DFT results

Hf2GaC (P63/mmc), (10-10) surface / DFT (r2SCAN) / work function φ 3.77 eV